First-principles data

reaction CH2CCHCCH2* + O* → CH2CCHCCH* + OH* on the Mo(111) surface; r2SCAN+rVV10//rev-vdW-DF2 (remark: the same calculation in rev-vdW-DF2 missed its lab check); activation energy relative to the separately adsorbed reactants: 1.18 eV
reaction Ru(MeCp)* + H* → Ru* + MeCpH* on Ru(0001), MeCpH: 1-methylcyclopentadiene; rev-vdW-DF2 (remark: this method missed its lab check; the path may rise further; only an estimate, as no saddle converged); activation energy relative to the separately adsorbed reactants: 1.36 eV
Rh(CH2CHCHCH2)* + O* → Rh* + CH2CHCHCH2O* on Rh(111); optB88-vdW//rev-vdW-DF2 (remark: the same calculation in rev-vdW-DF2 missed its lab check; the saddle is only one stage's, and another may be higher; DFT didn't follow the whole path); activation energy relative to the separately adsorbed reactants: 1.52 eV
reaction Ir(Me-amd)(CO)2* + O* → Ir(Me-amd)(CO)* + CO2* on Ir(111), Me-amd: N,N'-dimethylacetamidinate; rev-vdW-DF2 (remark: this method missed its lab check); activation energy relative to the separately adsorbed reactants: 1.47 eV